[DFT (r2SCAN)] La₃PbSn₆ (Cmmm, orthorhombic), interstitial chlorine atom (Clᵢ) (remark: with one Sn atom pushed out of its site): relaxation volume of one Cl interstitial = 30.5 Å³
[r²SCAN+rVV10] Ba₂Zn₂P₃ (C2/m, monoclinic), interstitial chlorine atom (Clᵢ): relaxation volume of one Cl interstitial = 53.8 Å³, net cell magnetic moment change ΔM for one added Cl atom = 0.00 μB
[DFT (r2SCAN)] MoPt₃Si₄ (Pnma, orthorhombic), interstitial chlorine atom (Clᵢ): relaxation volume of one Cl interstitial = 34.2 Å³, net cell magnetic moment change ΔM for one added Cl atom = 0.00 μB
[DFT (r2SCAN)] Ta₃W (Immm, orthorhombic), interstitial chlorine atom (Clᵢ): relaxation volume of one Cl interstitial = 17.1 Å³, net cell magnetic moment change ΔM for one added Cl atom = 0.00 μB
[r²SCAN+rVV10] CdZnTe2 (P-4m2), interstitial Cl: relaxation volume of one Cl interstitial = 25.0 Å³, net cell magnetic moment change ΔM for one added Cl atom = 1 μB
[DFT (r2SCAN)] Hf₂CN (R-3m, rhombohedral), interstitial chlorine atom (Clᵢ) (remark: with one N atom pushed out of its site): relaxation volume of one Cl interstitial = 22.3 Å³
[DFT (r2SCAN)] Pt₃Ge₄ (R-3m, rhombohedral), interstitial chlorine atom (Clᵢ): relaxation volume of one Cl interstitial = 33.8 Å³, net cell magnetic moment change ΔM for one added Cl atom = 0.00 μB
[DFT (r2SCAN)] Pt₁₃B₂ (P-1, triclinic), interstitial chlorine atom (Clᵢ): relaxation volume of one Cl interstitial = 11.2 Å³, net cell magnetic moment change ΔM for one added Cl atom = 0.00 μB
[DFT (r2SCAN)] Mo₃Zn₃N (Fd-3m, cubic), interstitial chlorine atom (Clᵢ) (remark: with one N atom pushed out of its site): relaxation volume of one Cl interstitial = 21.6 Å³
[DFT (r2SCAN)] Ti4GaN2 (Cmcm), interstitial Cl (remark: with one N atom pushed out of its site): relaxation volume of one Cl interstitial = 22.1 Å³
[DFT (r2SCAN)] Pt₉Zn₂Sb (P4/mmm, tetragonal), interstitial chlorine atom (Clᵢ): relaxation volume of one Cl interstitial = 27.7 Å³, net cell magnetic moment change ΔM for one added Cl atom = 0.00 μB
[DFT (r2SCAN)] C40 NbSi₂ (P6₂22, hexagonal), interstitial chlorine atom (Clᵢ): relaxation volume of one Cl interstitial = 23.5 Å³, net cell magnetic moment change ΔM for one added Cl atom = 0.00 μB